{"formula": "(10-14) surface of MgCl2", "case": "reaction Mg* + Cl* + H(Me2amd)(g) → Mg(Me2amd)* + HCl(g) (Me2amd = N,N'-dimethylacetamidinate) at a top Mg atom (originally bonded to 5 Cl), 1.56 nm² surface cell", "xc": "r2SCAN+rVV10", "remark": "not checked against measurements", "reaction energy for uptake of the ligand [eV]": 0.41}
{"formula": "NiAs-type NbS", "sg": "P63/mmc", "case": "r2SCAN structure", "xc": "PBEsol + Boltzmann transport with a constant relaxation time", "remark": "the same calculation in r2SCAN missed its lab check on Hall coefficients for a constant mean free path; the lattice has imaginary phonons at 295 K in one or more functionals", "295 K ordinary Hall coeff. (low field, B along a, − for electrons, + for holes) [×10⁻¹⁰ m³/C]": -2.62, "normal Hall coefficient at 295 K in a weak magnetic field parallel to c (negative for n-type conduction) [×10⁻¹⁰ m³/C]": -1.46, "directionally averaged low-field Hall coefficient R0 at T = 295 K [×10⁻¹⁰ m³/C]": -2.23}
{"formula": "gas-phase reaction Ge(NMe2)4 + H2O → Ge(NMe2)3(OH) + HNMe2", "xc": "transition-state theory on ωB97M(2)//PBE0-D3(BJ)", "remark": "not checked against measurements; the barrier from the reactants' complex may be much higher", "log10 of the effective first-order rate constant in s⁻¹ for 100 Pa of coreactant at 200 °C": -5.7, "log10 of the effective first-order rate constant in s⁻¹ for 100 Pa of coreactant at 300 °C": -4.2, "log10 of the effective first-order rate constant in s⁻¹ for 100 Pa of coreactant at 400 °C": -3.2}
{"formula": "methylated a-SiO2 (SiOCH model) with 2.8 Si-CH3 and 1.4 OH per nm²", "case": "reaction O-H* + Si2Cl6 → O-Si(SiCl3)Cl2* + HCl at a full inhibitor layer of (dimethylamino)trimethylsilane (bound by SiMe3(NMe2) + H* → SiC3H9* + C2H7N; 0.7 per nm²), 1.45 nm² supercell, gas pressure 10 Pa", "xc": "transition-state theory on optB88-vdW//r2SCAN+rVV10", "remark": "not checked against measurements; one patch of a glass that a learned potential made; the slab may have a lower form; with estimated vibrations", "Arrhenius activation energy for reaction from the adsorbed state (400 °C) [eV]": 1.35, "lg(k/s⁻¹) for the reaction starting from the adsorbed state, 400 °C": 1.5, "log10 kr (reverse reaction, kr in s⁻¹) at 400 °C": 1.8, "Arrhenius activation energy for desorption of the gaseous product at 400 °C [eV]": 0.27, "log10[k_des(product) (s⁻¹)] at 400 °C": 12.4, "log10 of the reaction probability per surface collision at 400 °C": -11.1}
{"formula": "substitutional Br impurity at a lattice site 1.8 Å beneath the (100) surface of Cu", "xc": "rev-vdW-DF2", "remark": "this method missed its lab check on pure metals; metastable, as the impurity lies over 1 eV lower away from the site", "substitution energy ΔE_sub (Br source: HBr gas minus 0.5 H2, Cu sink: solid Cu) [eV]": 2.18, "E_seg (vs. equivalent site 5.4 Å deep, negative when this site is preferred) [eV]": 0.11}
{"formula": "isolated slab with 8 metal-atom layers built from bulk ferroelectric Pca21 Hf0.5Zr0.5O2 in the (111) orientation", "case": "polarization along the c axis, alternating Hf/Zr layers, per 45 Å² surface cell: 4 adsorbed H2O per side, 1 H⁺ moved from the positive to the negative side", "xc": "r2SCAN+rVV10", "remark": "not checked against measurements", "cation-plane spacing d(1–2), numbered inwards from the face at the positive end of the polarisation [Å]": 2.932, "cation-plane spacing d(2–3), numbered inwards from the face at the positive end of the polarisation [Å]": 2.940, "cation-plane spacing d(3–4), numbered inwards from the face at the positive end of the polarisation [Å]": 2.946, "cation-plane spacing d(4–5), numbered inwards from the face at the positive end of the polarisation [Å]": 2.948, "cation-plane spacing d(5–6), numbered inwards from the face at the positive end of the polarisation [Å]": 2.951, "cation-plane spacing d(6–7), numbered inwards from the face at the positive end of the polarisation [Å]": 2.948}
{"formula": "H-covered Ge(111)", "case": "reaction BCl3(g) + H* → BCl2* + HCl(g) (exchange with a surface group; the two bonds swap partners) at a surface Ge atom, 1.25 nm² surface cell", "xc": "rev-vdW-DF2//r2SCAN+rVV10", "remark": "not checked against measurements", "precursor-state adsorption energy before reaction (negative = bound) [eV]": -0.22, "reaction energy from separated reactants to separated products [eV]": 0.51, "pre-desorption reaction energy, from separated reactants to adsorbed products [eV]": 0.36, "desorption energy of the gaseous product [eV]": 0.16}
{"formula": "InGaZnO4 with an amorphous structure", "case": "Ga atom (bonded to 5 O; 3.27 Å from the defect) at interstitial H (charge -1; as H on metal; nearest metals Zn at 1.7 Å, Zn at 1.7 Å, In at 2.6 Å, Ga at 3.3 Å and Zn at 3.3 Å)", "xc": "HSE06 on r2SCAN geometries", "remark": "such values missed their lab check; a learned potential made the glass; usually not the lowest form at this charge", "⁷¹Ga quadrupolar coupling constant C_Q [MHz]": 13.9}
{"formula": "loss of NCO from Zn(NCO)2 to give Zn(NCO) in the gas phase", "xc": "r2SCAN-D4//ωB97X-D3(BJ)", "remark": "not checked against measurements", "bond dissociation energy at 0 K [eV]": 4.25}
{"formula": "carbon adatom on the (211) surface of rhodium", "xc": "optB88-vdW//rev-vdW-DF2", "remark": "the same calculation in rev-vdW-DF2 missed its lab check", "formation energy (reference species: CH4(g), H2(g)) [eV]": 1.07}
{"formula": "amorphous multicomponent oxide with In, Ga and Zn cations in a mole ratio of 3:1:2", "case": "In atom (neighbours O at 2.04, 2.05, 2.14 and 2.18 Å; nearest metal Ga at 3.06 Å; 3.31 Å from the defect) at an O vacancy (charge +2; the missing O was bonded to 2 In and 1 Ga; nearest metals Ga at 2.4 Å, In at 2.6 Å, Ga at 3.2 Å, In at 3.3 Å and Zn at 3.4 Å)", "xc": "LAK ΔSCF on r2SCAN geometries", "remark": "not checked against measurements; a learned potential made the glass; without the cell's charged background, about 0.2 eV higher per unit of positive charge", "In 3d core-level binding energy shift relative to the In average in the defect-free film [eV]": 0.52}
{"formula": "TaBr3 adsorbed on Si-terminated TaSi2(10-12)", "xc": "optB88-vdW//rev-vdW-DF2", "remark": "the same calculation in rev-vdW-DF2 missed its lab check; the surface itself rearranges", "adsorbate binding energy (negative = attractive) [eV]": -4.52, "E_f [reference phases: Ta(s), HBr(g), H2(g)] [eV]": -4.66}
{"formula": "intermetallic K2SrIn7", "sg": "Cmcm", "case": "crystal structure from r²SCAN, cell edges a, b, c in order of increasing length", "xc": "LAK", "Sharvin conductance per unit area through the (111) plane [×10¹⁵ S/m²]": 0.194}
{"formula": "the reaction SiOCH(CH2N(CH3)2)(CH3)* → dmap* + Si* on Ni-terminated δ-Ni2Si(100) (axes b < a < c)", "case": "dmap: 1-dimethylamino-2-propoxide", "xc": "harmonic transition-state theory on RPBE//rev-vdW-DF2", "remark": "the surface itself rearranges; the saddle has no imaginary mode on a rigid slab", "log10(k_rev/s⁻¹) at 300 °C, per site at unit coverages": 4.4}
{"formula": "hydrolytic Si–N scission mediated by aqueous H3PO4 in a Si(OH)2F-NHSiH3 cluster representing silicon nitride", "case": "3 additional explicit H₂O, etchant at 1 mol L⁻¹, associative reaction path", "xc": "r2SCAN-D4/SMD//B3LYP-D4", "remark": "this method missed its lab check; in ωB97M-V/SMD it lies below a neighboring minimum, so is no barrier from that side", "Gibbs free energy of TS3 (H transfer) relative to the separated reactants at 25 °C [kJ mol⁻¹]": 23.2}
{"formula": "2H-molybdenum disulfide", "sg": "P6_3/mmc", "case": "W interstitial", "xc": "HSE", "remark": "a lower state may be missing; this method missed its lab check", "q_max (stable charge states) [e]": 3}
{"formula": "amorphous multicomponent oxide with In, Ga and Zn cations in a mole ratio of 4:1:1", "case": "O atom (neighbours Ga at 1.85 Å (which has 5 O), In at 2.05 Å (5 O), In at 2.05 Å (4 O)), defect-free, melt-quenched sample 2, broadened by 1 eV, energy scale aligned to the experimental peak of ZnO", "xc": "r2SCAN with a full core hole", "remark": "not checked against measurements; a learned potential made the glass", "peak absorption cross section at the oxygen K edge (1st peak out of 2) [Mb]": 1.11, "O K-edge XANES peak height (absolute cross section, 2nd of 2 peaks) [Mb]": 1.07}
{"formula": "gas-phase reaction MgBr → Mg + Br", "xc": "PBE0-D3(BJ)", "reactant Mg-Br distance to the leaving group [Å]": 2.363, "total bond order to the leaving ligand (Wiberg-Mayer analysis)": 0.39, "relaxed force constant of the bond that breaks [N/m]": 145, "net Bader charge on the leaving group in the reactant [e]": -0.85, "electronic bond dissociation energy without fragment relaxation [kJ mol⁻¹]": 280}
{"formula": "diamond cubic Si", "sg": "Fd-3m", "case": "Au on Si's site next to N on Si's site, charge +1, spin 1/2, about C1 symmetry, nucleus: Si with 4 Si at 2.35 to 2.36 Å, 3.76 Å from the atom with the most spin", "xc": "PBEsol on HSE06 geometries", "atomic spin population (Voronoi partitioning) [electrons]": 0.032}
{"formula": "gas-phase electron-impact dissociative ionization Ge(NCO)4 + e⁻ → NCO⁺ + Ge(NCO)3 + 2e⁻", "xc": "ωB97M-V//ωB97X-D3(BJ)", "remark": "not checked against measurements", "thermochemical reaction threshold ΔE(0 K) [eV]": 15.76}
{"formula": "(010) surface of YF3", "case": "ligand transfer F* + AlCl(CH3)2 → CH3* + AlFCl(CH3), which hands CH3 to a top Y atom (originally bonded to 8 F), 1.66 nm² surface cell", "xc": "HSE06-D3(BJ)//r2SCAN+rVV10", "remark": "r2SCAN+rVV10 missed its lab check on barriers; a higher saddle may lie on the way; a lower path may exist", "activation barrier relative to the adsorbed state [eV]": 1.50, "transition-state energy relative to the separated reactants [eV]": -0.10, "reverse barrier from the adsorbed products [eV]": 1.09, "Ea,overall (largest rise from any state to a later one, incl. desorption) [eV]": 2.53}
{"formula": "aluminum nitride", "case": "Y replacing Al adjacent to an Al monovacancy, spin-polarized, total moment 2 μB at charge state -1 and 1 μB at charge state -2, not the lowest-energy structure but a metastable one at charge state -1", "xc": "HSE", "(-2/-1) charge transition level above the VBM [eV]": 2.17, "(-2/-1) charge transition level below the CBM [eV]": 3.42}
{"formula": "TiSi2(131) surface step CH3C(ad) → CH2C(ad) + H(ad) (Strukturbericht C54, Si/Ti-terminated, cell edges a < b < c)", "xc": "harmonic transition-state theory on optB88-vdW//rev-vdW-DF2", "remark": "the same calculation in rev-vdW-DF2 missed its lab check on barriers", "log10(kf/s⁻¹) at 200 °C": 7.4, "log10(kf/s⁻¹) at 300 °C": 8.3, "log10(kf/s⁻¹) at 400 °C": 9.0, "log10(k_rev/s⁻¹) at 300 °C, per site at unit coverages": 9.1}
{"formula": "Y-doped wurtzite Al0.75Sc0.25N with Y on 16.7% of cation sites", "case": "(0001) layer biaxially strained by -1%, one quasi-random Al28Sc12Y8N48 structure, one polar domain", "xc": "r²SCAN", "remark": "the same calculation in r2SCAN+rVV10 missed its lab check", "clamped-film piezoelectric coefficient d33,f along the film normal [pm/V]": 10.37}
{"formula": "gas-phase dissociative electron attachment e⁻ + CrMe → Cr + CH3⁻", "xc": "PBE0-D3(BJ)//ωB97X-D3(BJ)", "remark": "not checked against measurements", "thermochemical reaction threshold ΔE(0 K) [eV]": 1.94}
{"formula": "rutile TiO2", "sg": "P42/mnm", "case": "Ta on Ti's site", "xc": "HSE", "remark": "spin-orbit coupling matters here, and is left out; less sure for a partly filled d or f shell; the host's gap is unsure; this method missed its lab check", "(0/+1) charge transition level above the VBM [eV]": 3.18, "(0/+1) charge transition level below the CBM [eV]": 0.23}
{"formula": "an isolated pair of neutral Li and Ca atoms", "case": "lowest electronic state found, relative to the separate atoms", "xc": "scalar-relativistic ωB97M-V", "remark": "not checked against measurements", "two-body interaction energy at 0.7 Å separation [eV]": 80.02, "two-body interaction energy at 0.8 Å separation [eV]": 54.92, "two-body interaction energy at 0.9 Å separation [eV]": 37.63, "two-body interaction energy at 1 Å separation [eV]": 25.72, "two-body interaction energy at 1.1 Å separation [eV]": 17.72, "two-body interaction energy at 1.2 Å separation [eV]": 12.46}
{"formula": "bixbyite indium oxide", "sg": "Ia-3", "case": "Ti replacing In adjacent to an In monovacancy, charge -1, spin 1/2, on the In site with 6 O at a mean 2.18 Å and the In site with 6 O at a mean 2.19 Å, about C1 symmetry, nucleus: O with 3 In at 2.11 to 2.12 Å, 3.04 Å from the atom with the most spin", "xc": "HSE", "remark": "this charge is never the stable one", "¹⁷O A-tensor eigenvalue of smallest magnitude [MHz]": -2.99, "¹⁷O A-tensor eigenvalue of intermediate magnitude [MHz]": -3.01, "oxygen-17 hyperfine interaction tensor eigenvalue farthest from zero [MHz]": -21.5, "core spin-polarisation contribution to A_iso(¹⁷O) [MHz]": 5.17}
{"formula": "F⁻-assisted Si–O hydrolysis step in the aqueous etching of SiO2 (modeled by the Si(OSiH3)F2-OSiH3 cluster)", "case": "3 additional explicit H₂O, etchant at 1 mol L⁻¹, associative reaction path", "xc": "PBE0-D3(BJ)/SMD//B3LYP-D4", "remark": "this method missed its lab check", "Gibbs free energy of the product complex relative to the separated reactants at 25 °C [kJ mol⁻¹]": 20.7}
{"formula": "amorphous multicomponent oxide with In, Ga and Zn cations in a mole ratio of 3:2:1", "case": "O atom (bonded to 4 In; 3.26 Å from the defect) at an O vacancy (charge 0; the missing O was bonded to 2 In, 1 Ga and 1 Zn; nearest metals Zn at 1.7 Å, Ga at 1.7 Å, In at 2.6 Å, In at 3.0 Å and In at 3.7 Å)", "xc": "LAK on r2SCAN geometries", "remark": "such values missed their lab check; a learned potential made the glass", "nuclear quadrupole coupling constant C_Q of ¹⁷O [MHz]": 2.15}
{"formula": "Mg-doped antipolar orthorhombic Pbca ZrO2 with 3.12% Mg on the cation sites and 1.56% charge-compensating O vacancies on the O sites", "case": "0 GPa, Zr31MgO63 quasirandom supercell, single configuration", "xc": "DFT-LDA", "remark": "not checked against measurements", "E − E_Pca2_1 [meV per formula unit]": -9.9}
{"formula": "Mo (110), bare", "case": "H2 adsorbed on a full inhibitor layer of pyrrole (bound by pyrrole → C4H4N* + ½ H2; 4.6 per nm²), 1.54 nm² supercell", "xc": "r2SCAN+rVV10", "d_min(H_molecule–C_surface) [Å]": 2.90, "net Bader charge of the adsorbed molecule [e]": 0.00}